Y2Sc3N5 (space group C2/m), (100) surface, 4.8 Å film; GGA-PBE; mean distance to the nearest neighbour 2.072 Å; distance between the film's outermost nuclei 3.388 Å; shortest distance between two atoms 2.040 Å